Task: estimate the mTASK result for CaGeN (P4/nmm) (+1% uniaxial strain along [001]).
Answer: mean density of states in a window of roughly ±0.2 eV centred on E$_{F}$ 0.151 states/eV per atom

Q: What does hybrid DFT (HSE06) give for ordered Ta$_{0.75}$Nb$_{0.25}$ (No. 225)?
A: The computed bandgap energy is 0.0 eV.

Q: What does DD-RSH-CAM give for wurtzite CdSe (No. 186) (-1.5% biaxial strain in the (11-20) plane)?
A: The computed bandgap energy is 1.7 eV.
When unstrained CdSe (hexagonal, P63mc) is measured, the band gap is 1.75 eV (293 K).

Task: estimate the r2SCAN+D3(BJ) result for Pt$_{2}$SnSe$_{6}$ (No. 164) (+1.5% biaxial strain in the (0001) plane) (remark: without LO-TO splitting).
Answer: top zone-centre optical mode 253 1/cm

Task: estimate the MS-PBEl result for Ni2Ge (P63/mmc) (-2% biaxial strain in the (0001) plane).
Answer: mean density of states in a window of roughly ±0.2 eV centred on E$_{F}$ 0.584 states/eV per atom, energy difference ΔE with respect to the unstrained lattice 13.05 meV/atom and mean in-plane stress (negative in compression) -9.441 GPa

Task: estimate the r2SCAN+rVV10 result for Mn2SiSe4 (Cmmm).
Answer: atomic volume 21 Å^3/atom

Q: What does DFT-LDA give for MgMnC2O6 (R-3)?
A: The magnetic moment per atom is 0.5 Bohr magnetons per atom.

Q: What does hybrid DFT (HSE06) give for Sc3AlN4 (Pm-3m) (+4.5% biaxial strain in the (001) plane)?
A: The computed bandgap energy is 1.4 eV.